DFT results

Compound  Space group  Functional  Remark  Result
tetragonal Al4InP5  I-4  DFT (PBEsol)  -  directionally averaged hole effective mass (harmonic mean) 0.319 mₑ; isotropic shear modulus μ (Hill approximation) 42.75 GPa; Hill-averaged Young's modulus 109.4 GPa; C11 130.7 GPa; C12 53.79 GPa
orthorhombic Zn4SeS2Te  Pmm2  BEEF-vdW  doubtful: it relaxed to a cell whose proportions differ from the given one's by over 8%  directionally averaged hole effective mass (harmonic mean) 0.511 mₑ; isotropic shear modulus μ (Hill approximation) 10.29 GPa; Hill-averaged Young's modulus 24.91 GPa; highest zone-center phonon frequency of the computed cell 281.7 cm-1; formation energy referenced to the Pmm2 phases of Zn4Se3Te and Zn4S3Te 5.923 meV per atom; Poisson's ratio (Hill) 0.210
monoclinic Sr2CAs2ClBr  Cm  DFT (r2SCAN)  -  directionally averaged hole effective mass (harmonic mean) 0.738 mₑ
monoclinic WSrMg2O6  C2/m  DFT (r2SCAN)  -  directionally averaged hole effective mass (harmonic mean) 1.753 mₑ
monoclinic Na3Fr2Br5  C2/m  r2SCAN+D3(BJ)-ATM  doubtful  directionally averaged hole effective mass (harmonic mean) 2.927 mₑ
monoclinic Ga2SrO4  C2  DFT-LDA  -  directionally averaged hole effective mass (harmonic mean) 1.247 mₑ
rhombohedral HgZnGe2O6  R3  mBJ  -  directionally averaged hole effective mass (harmonic mean) 1.847 mₑ
NaRhSSe  R3m  N12  -  directionally averaged hole effective mass (harmonic mean) 1.622 mₑ
LaYMo2N6  Pm  DFT (PBEsol)  doubtful  directionally averaged hole effective mass (harmonic mean) 1.337 mₑ
rhombohedral LaNa2AgI6  R3  r2SCAN+D3(BJ)  doubtful  directionally averaged hole effective mass (harmonic mean) 1.614 mₑ
orthorhombic ZnB2O4  Cccm  hybrid DFT (HSE06)  doubtful  directionally averaged hole effective mass (harmonic mean) 3.673 mₑ
Sr2YAgSe4  P2/m  DFT (r2SCAN)  -  directionally averaged hole effective mass (harmonic mean) 0.536 mₑ; highest zone-center phonon frequency of the computed cell 194.6 cm-1
trigonal Ag2SrS2  P-3m1  DFT (r2SCAN)  -  directionally averaged hole effective mass (harmonic mean) 0.440 mₑ
GaAl3As2BiSb  Cm  DFT (r2SCAN)  -  directionally averaged hole effective mass (harmonic mean) 0.141 mₑ; highest zone-center phonon frequency of the computed cell 352.6 cm-1; formation energy referenced to the Cm phases of GaAl3As2Sb2 and GaAl3As2Bi2 2.258 meV per atom
BaSr2Pb3Se5S  P1  DFT (r2SCAN)  -  directionally averaged hole effective mass (harmonic mean) 0.385 mₑ; highest zone-center phonon frequency of the computed cell 189.5 cm-1; formation energy referenced to the C2/m phases of BaSr2Pb3S6 and BaSr2Pb3Se6 3.590 meV per atom
trigonal CoCs2S2F  P-3m1  SOGGA11  -  directionally averaged hole effective mass (harmonic mean) 3.791 mₑ; isotropic shear modulus μ (Hill approximation) 16.49 GPa; Hill-averaged Young's modulus 40.80 GPa; C11 60.07 GPa; C12 13.27 GPa